Calculated properties

Within DFT (PBEsol), tetragonal VKO2 [I-42d] is found to have an energy of formation of -1.96 eV/atom.